Calculations on Nb2AgF12 (P-1) with rVV10 (remark: without LO-TO splitting) yield a maximum zone-center phonon frequency (no LO-TO splitting) of 698 cm⁻¹.

Calculations on a neutral platinum-on-silicon antisite (Pt_Si) (site 2 of 2) in monoclinic LaThPt4Si4 (C2/m, no. 12) (periodic cell with 30 atoms) with r2SCAN yield an electronic density of states near the Fermi level (within about 0.4 eV) of 0.496 states/eV per atom.

Calculations on Te substituting for Sb in BaMg2SbBi (P3m1) (1 in 9) with r2SCAN yield an a-axis lattice constant of 4.841 Å, a c-axis length of 8.231 Å, an average distance from the dopant site to its 4 nearest neighbors of 3.019 Å and a ΔV_atom/V_atom of -0.038 %.

With AM05, we obtain for Hf substituting for Nb in TiNbAl2 (P4/mmm) (1 in 8) an electronic density of states near the Fermi level (within about 0.4 eV) of 0.652 states/eV per atom.

Calculations on a barium substitutional on cesium (Ba_Cs) in tetragonal CsRbH2 (P4/mmm, no. 123) (on 1 of 8 sublattice sites) with MACE-MPA-0 (machine-learned potential) yield a substitution energy E_sub of -0.35 eV.

Calculations on the (11-20) surface of Mg2NiSi (P63/mmc) (8.2 Å film) with HISS (remark: doubtful) yield a WF of 4.10 eV.

Calculations on an indium substitutional on chromium (In_Cr) in tetragonal Cu4CrSe4 (I-42m, no. 121) (on 1 of 4 sublattice sites) with PBEsol yield an electronic density of states near the Fermi level (within about 0.4 eV) of 0.397 states/eV per atom, a spin polarisation of the electronic states near the Fermi level of 73.27 %, a total magnetic moment per cell of 5.04 μ_B and a largest single-site spin moment (m_max) of 2.292 μ_B.

Calculations on trigonal KNaTeBr6 (P312, no. 149) with PBEsol (remark: without LO-TO splitting) yield a maximum zone-center phonon frequency (no LO-TO splitting) of 198 cm⁻¹.

With r2SCAN, we obtain for tetragonal Ta2Al (I4/mcm, no. 140) a ΔHf of -0.20 eV per atom. Measurements on Ta2Al (P42/mnm) find a formation enthalpy of -34.2 kJ/mol (298 K, Knudsen effusion mass spectrometry).

Calculations on monoclinic TiVSn2S8 (P2/m, no. 10) with TM (remark: doubtful: it includes the strain energy of another functional's geometry) yield a ΔHf of -0.80 eV per atom.

Calculations on a tantalum substitutional on copper (Ta_Cu) in L12 AuCu3 (Pm-3m, no. 221) (on 1 of 24 sublattice sites) with HSE06 yield an electronic density of states near the Fermi level (within about 0.4 eV) of 0.297 states/eV per atom.

With HSE06, we obtain for the monoclinic Rb2SnZn2Te4 (010) surface (C2/m, no. 12) (6.7 Å thick layer) a ⟨dNN⟩ of 2.834 Å, a film thickness (nucleus to nucleus) of 6.894 Å and a smallest interatomic separation of 2.530 Å.